First-principles data

[r2SCAN] BaAg2SiS2Te2 in C2, (100) surface, 10.7 Å film: nearest-neighbor distance averaged over all atoms = 2.495 Å, vertical distance between the film's topmost and bottommost nuclei = 10.71 Å, minimum nearest-neighbour distance = 2.111 Å
[r2SCAN] AgPt2 in P21/m, (100) face, 8.1 Å thin film: nearest-neighbor distance averaged over all atoms = 2.728 Å, vertical distance between the film's topmost and bottommost nuclei = 6.250 Å, minimum nearest-neighbour distance = 2.688 Å
[r2SCAN] InPt2Ca2 in C2/c, (100) face, 9.7 Å thin film: nearest-neighbor distance averaged over all atoms = 2.759 Å, vertical distance between the film's topmost and bottommost nuclei = 7.982 Å, minimum nearest-neighbour distance = 2.608 Å
[PBEsol] AgInHfS3 in Cmcm, (010) surface, 7.5 Å film: nearest-neighbor distance averaged over all atoms = 2.509 Å, vertical distance between the film's topmost and bottommost nuclei = 5.800 Å, minimum nearest-neighbour distance = 2.376 Å
[r2SCAN] BiGaPt2Hf2 in I-42d, (110) face, 8.9 Å thin film: nearest-neighbor distance averaged over all atoms = 2.626 Å, vertical distance between the film's topmost and bottommost nuclei = 7.481 Å, minimum nearest-neighbour distance = 2.582 Å
[PBEsol] CrRu2 in Pnma, (010) surface, 4.0 Å film: nearest-neighbor distance averaged over all atoms = 2.365 Å, vertical distance between the film's topmost and bottommost nuclei = 2.185 Å, minimum nearest-neighbour distance = 2.262 Å
[r2SCAN] MoNbSi in P-62m, (10-10) face, 6.0 Å thin film: nearest-neighbor distance averaged over all atoms = 2.562 Å, vertical distance between the film's topmost and bottommost nuclei = 4.377 Å, minimum nearest-neighbour distance = 2.417 Å
[PBEsol] Li2SrGeS4 in I-42m, (100) surface, 9.8 Å film: nearest-neighbor distance averaged over all atoms = 2.359 Å, vertical distance between the film's topmost and bottommost nuclei = 9.312 Å, minimum nearest-neighbour distance = 2.191 Å
[HSE06] calcium metagermanate (CaGeO3) in C2/c, (001) face, 10.7 Å thin film: nearest-neighbor distance averaged over all atoms = 1.839 Å, vertical distance between the film's topmost and bottommost nuclei = 9.649 Å, minimum nearest-neighbour distance = 1.694 Å
[r2SCAN] Ga2PdSr in R-3m, (11-20) face, 6.5 Å thin film: nearest-neighbor distance averaged over all atoms = 2.696 Å, vertical distance between the film's topmost and bottommost nuclei = 4.713 Å, minimum nearest-neighbour distance = 2.488 Å
[PBEsol] BiAs3 in R-3m, (0001) face, 11.0 Å thin film: nearest-neighbor distance averaged over all atoms = 2.596 Å, vertical distance between the film's topmost and bottommost nuclei = 8.785 Å, minimum nearest-neighbour distance = 2.517 Å
[r2SCAN] IrFe2 in C2/m, (001) face, 11.7 Å thin film: nearest-neighbor distance averaged over all atoms = 2.511 Å, vertical distance between the film's topmost and bottommost nuclei = 10.16 Å, minimum nearest-neighbour distance = 2.478 Å
[r2SCAN] Cu2Co in P2/m, (001) face, 18.5 Å thin film: nearest-neighbor distance averaged over all atoms = 2.425 Å, vertical distance between the film's topmost and bottommost nuclei = 16.62 Å, minimum nearest-neighbour distance = 2.349 Å
[r2SCAN] CsPo in P63/mmc, (11-20) surface, 12.4 Å film: nearest-neighbor distance averaged over all atoms = 3.546 Å, vertical distance between the film's topmost and bottommost nuclei = 9.318 Å, minimum nearest-neighbour distance = 3.223 Å
[r2SCAN] PtRhGe2 in Pmn21, (010) face, 16.6 Å thin film: nearest-neighbor distance averaged over all atoms = 2.457 Å, vertical distance between the film's topmost and bottommost nuclei = 15.69 Å, minimum nearest-neighbour distance = 2.428 Å
[r2SCAN] cadmium telluride (CdTe) in P42/mnm, (101) face, 11.9 Å thin film: nearest-neighbor distance averaged over all atoms = 2.783 Å, vertical distance between the film's topmost and bottommost nuclei = 10.18 Å, minimum nearest-neighbour distance = 2.742 Å